Task: estimate the r2SCAN+rVV10 result for the reaction Cu(SMe2)2* + 2 Cl* → Cu vacancy + CuCl2(SMe2)2(g) at a top Cu atom (originally bonded to 4 Cl) on CuCl2(001) (1.67 nm² cell) (remark: not checked against measurements; a lower magnetic state may exist; a state may be metastable).
Answer: energy to desorb the etch product 2.04 eV

Task: estimate the ωB97M-V//r2SCAN+rVV10 result for the reaction Hf(C2H5)2* + 2 F* → Hf vacancy + HfF2(C2H5)2(g) at a top Hf atom (originally bonded to 6 F; already out on the surface, 6.3 Å from its lattice site) on fluorinated monoclinic HfO2(-111), with 18.3 F per nm² (in a rebuilt form of the surface, 1.31 nm² cell) (remark: not checked against measurements; the surface has many rebuilt forms, and lower ones may exist; the surface is metastable, as it has a lower form).
Answer: energy to desorb the etch product 2.60 eV

Q: What does RPBE//r2SCAN+rVV10 give for the reaction Zr(acnac)* + 3 F* → Zr vacancy + ZrF3(acnac)(g) (acnac = 4-iminopent-2-en-2-olate) at a top Zr atom (originally bonded to 6 F) on β-ZrF4(100) (1.54 nm² cell) (remark: not checked against measurements)?
A: The energy to desorb the etch product is 0.67 eV.